Computed values

Hf1 Mo2 O8 (space group No. 164) by DFT (r2SCAN) => static dielectric constant 10
Ge1 Na2 O3 (space group No. 36) by DFT (r2SCAN) => static dielectric constant 6
La2 Li1 O6 Sb1 (space group No. 148) by DFT (r2SCAN) => static dielectric constant 31
Br1 Cl3 Pb1 (space group No. 12) by r2SCAN+rVV10 => static dielectric constant 22
Na4Cr2O8·3H2O (space group Fdd2) by DFT (r2SCAN) => static dielectric constant 6
Ni2 Se3 Tl1 (space group No. 166) by r2SCAN+rVV10 => static dielectric constant 26
Ni2 P3 S1 (space group No. 2) by DFT (r2SCAN) => static dielectric constant 20
Bi1 O6 Rb1 Ti2 (space group No. 38) by DFT (r2SCAN) => static dielectric constant 20
CsCl-type NaCl by DFT (r2SCAN) => static dielectric constant 15; vs experiment: NaCl (halite, Fm-3m): static permittivity 5.9 (100 Hz to 10 MHz)
Ag2GaBSe4 (space group Pc) by r2SCAN+rVV10 => static dielectric constant 10
AlTaO4 (space group Pbcn) by DFT (r2SCAN) => static dielectric constant 33
CsAcO2 (space group R3m) by DFT-PBEsol => static dielectric constant 19
Ba1 Br2 Cl4 (space group No. 139) by DFT (r2SCAN) => static dielectric constant 14
Na1 Sb1 Te2 (space group No. 227) by DFT (r2SCAN) => static dielectric constant 132
O6 Re1 Sb1 (space group No. 148) by DFT (r2SCAN) => static dielectric constant 32
Mg(SCN)2 (space group P21/c) by DFT (r2SCAN) => static dielectric constant 6
O7 Rb2 Ti3 (space group No. 166) by DFT-PBEsol => static dielectric constant 24
Ca1 O8 Rb2 Sn3 (space group No. 166) by DFT (r2SCAN) => static dielectric constant 8
O9 P2 Si2 (space group No. 87) by DFT (r2SCAN) => static dielectric constant 5
I1 In1 Te1 (space group No. 14) by r2SCAN+rVV10 => static dielectric constant 10
Ag1 Na1 S4 Sc2 (space group No. 12) by DFT (r2SCAN) => static dielectric constant 22
Hf1 O6 Sr2 Zr1 (space group No. 11) by DFT (r2SCAN) => static dielectric constant 32
brannerite-type MgV₂O₆ by DFT (r2SCAN) => static dielectric constant 14
Be1 Cl1 N3 (space group No. 13) by DFT (r2SCAN) => static dielectric constant 5
Ag1 K2 P1 (space group No. 63) by r2SCAN+rVV10 => static dielectric constant 10
C2 Cl2 N2 S2 Zr1 (space group No. 2) by r2SCAN+D4 => static dielectric constant 10
Ac1 Ga1 O3 (space group No. 167) by DFT (r2SCAN) => static dielectric constant 30
Br1 Mo1 S1 (space group No. 216) by DFT (r2SCAN) => static dielectric constant 8
N2 Na2 Si1 (space group No. 72) by DFT (r2SCAN) => static dielectric constant 10
F3 Nb1 O1 (space group No. 8) by r2SCAN+rVV10 => static dielectric constant 16
O2 Te1 (space group No. 19) by r2SCAN+D4 => static dielectric constant 15; vs experiment: O2 Te1 (paratellurite, P41212): static permittivity 23.44 (single crystal, 300 K)
Li3PS4 (space group Cm) by DFT (r2SCAN) => static dielectric constant 8